Relaxed structures from a DFT study of these cases:
- the Σ3 (112)[1-10] symmetric tilt grain boundary in bcc W; pulled along its normal at 0 K with the lateral lattice held, 20-site bicrystal 2.7 Å across at its narrowest with boundaries 13 Å apart
- a perfect crystal of bcc W; pulled normal to (112) at 0 K with the lateral lattice held and no shear, in its smallest cell

They can include metastable forms, forms that only their symmetry keeps from distorting, and reference structures, such as a clean host or a free molecule. Many lattices were held, and may come from another functional. Learned potentials proposed many of the starting structures, and made any amorphous part.

A periodic cell (1 W atom), relaxed in RPBE with the lattice held, which leaves a tensile stress of 44.1 GPa along z:
1
Lattice="0 2.7702 0 -2.2619 -0.9234 1.5801 2.2619 -0.9234 1.5801" pbc="T T T"
W 0 0 0

A periodic cell (1 W atom), relaxed in RPBE with the lattice held, which leaves a tensile stress of 45.4 GPa along z:
1
Lattice="0 2.7702 0 -2.2619 -0.9234 1.6193 2.2619 -0.9234 1.6193" pbc="T T T"
W 0 0 0

A periodic cell (1 W atom), relaxed in RPBE with the lattice held, which leaves a tensile stress of 46.2 GPa along z:
1
Lattice="0 2.7702 0 -2.2619 -0.9234 1.6585 2.2619 -0.9234 1.6585" pbc="T T T"
W 0 0 0

A periodic cell (1 W atom), relaxed in RPBE with the lattice held, which leaves a tensile stress of 46.6 GPa along z:
1
Lattice="0 2.7702 0 -2.2619 -0.9234 1.6977 2.2619 -0.9234 1.6977" pbc="T T T"
W 0 0 0

A periodic cell (1 W atom), relaxed in RPBE with the lattice held, which leaves a tensile stress of 46.6 GPa along z:
1
Lattice="0 2.7702 0 -2.2619 -0.9234 1.776 2.2619 -0.9234 1.776" pbc="T T T"
W 0 0 0

A periodic cell (1 W atom), relaxed in RPBE with the lattice held, which leaves a tensile stress of 46.2 GPa along z:
1
Lattice="0 2.7702 0 -2.2619 -0.9234 1.8152 2.2619 -0.9234 1.8152" pbc="T T T"
W 0 0 0

A periodic cell (1 W atom), relaxed in RPBE with the lattice held, which leaves a tensile stress of 45.6 GPa along z:
1
Lattice="0 2.7702 0 -2.2619 -0.9234 1.8544 2.2619 -0.9234 1.8544" pbc="T T T"
W 0 0 0

A periodic cell (1 W atom), relaxed in RPBE with the lattice held, which leaves a tensile stress of 46.7 GPa along z:
1
Lattice="0 2.7702 0 -2.2619 -0.9234 1.7466 2.2619 -0.9234 1.7466" pbc="T T T"
W 0 0 0
